RPBE-D3//r2SCAN+rVV10 gives AlMe2Cl adsorbed on chlorinated monoclinic HfO2(-111), with 2.3 terminal Cl and 6.9 bridging Cl per nm² (non-dissociative adsorption, θ = 0.76 nm⁻²) (remark: not checked against measurements; counts from the monomer, though the vapour can be largely dimers) an energy of adsorption, negative when adsorption is favorable of -0.66 eV.
scalar-relativistic CCSD(T) gives an isolated pair of neutral Ru and Ba atoms (lowest electronic state found, relative to the separate atoms) (remark: not checked against measurements) a V(r = 1.5 Å) of 22.96 eV, a V(r = 1.6 Å) of 12.70 eV, a V(r = 1.8 Å) of 2.266 eV, a V(r = 2 Å) of -1.243 eV and a V(r = 2.2 Å) of -1.784 eV.
DD-RSH-CAM gives Ge incorporated on the Sr sublattice (Ge_Sr) in cubic strontium titanium trioxide a (+2/0) transition level above the valence band of 2.67 eV and a (+2/0) transition level below the conduction band of 1.60 eV.
scalar-relativistic r2SCAN predicts that an isolated Br⁰–Cs⁰ atom pair (lowest-energy electronic solution found, vs. two non-interacting atoms) (remark: not checked against measurements) has a V(r = 0.3 Å) of 11142.7 eV, a V(r = 0.35 Å) of 7601.6 eV, a V(r = 0.4 Å) of 5240.8 eV, a V(r = 0.45 Å) of 3712.3 eV, a V(r = 0.5 Å) of 2726.7 eV and a V(r = 0.6 Å) of 1581.0 eV.